| compound | symmetry | functional | calculated electronic band gap [eV] |
|---|---|---|---|
| trigonal Ba3SSe2 | P-3m1, #164 | PBEsol0 | 3.4 |